Simulation summary

Si(100)-(2×1), with one H on each dimer atom, reaction Si-H* + Sb(NMe2)3 → Si-Sb(NMe2)2* + HNMe2 (ligand exchange on a hydrogen-ended surface), 1.18 nm² cell | transition-state theory on ωB97M-V//r2SCAN+rVV10 (remark: not checked against measurements) | log k (base 10, s⁻¹) referenced to the adsorbed state, T = 100 °C: 2.5 | log k (base 10, s⁻¹) referenced to the adsorbed state, T = 200 °C: 4.6 | log k (base 10, s⁻¹) referenced to the adsorbed state, T = 300 °C: 6.0 | log k (base 10, s⁻¹) referenced to the adsorbed state, T = 400 °C: 7.0
fluorite CaF₂, Pdᵢ | hybrid DFT (HSE06) (remark: a lower state may be missing; less sure for a partly filled d or f shell; the host's gap may be too narrow; this method missed its lab check) | trap level Et − Ev (2+/+): 3.13 eV | trap depth Ec − Et (2+/+): 6.32 eV | trap level Et − Ev (+/0): 5.24 eV | trap depth Ec − Et (+/0): 4.20 eV | trap level Et − Ev (0/2−): 7.84 eV | trap depth Ec − Et (0/2−): 1.60 eV
Ge vacancy defect near the (001) Ge/GeO₂ interface, 0.1 Å into the amorphous GeO2 from interface 2, at a site bonded to 1 Ge + 3 O, Fermi level at the VBM of Ge, against Ge | hybrid DFT (HSE06) (remark: one site in one model; includes a wider rearrangement of the stack; not converged with the cell's size; not checked against measurements) | defect formation energy E_f for q = +2: 1.45 eV
rutile TiO₂, F(O)–Mg(Ti) center, charge 0, spin 1/2, about C1 symmetry, nucleus: O with 3 Ti at 1.93 to 2.06 Å, 2.69 Å from the atom with the most spin, mean of 2 alike | hybrid DFT (HSE06) (remark: this charge is never the stable one) | local p-channel spin population (PAW-sphere projection): 0.033 electrons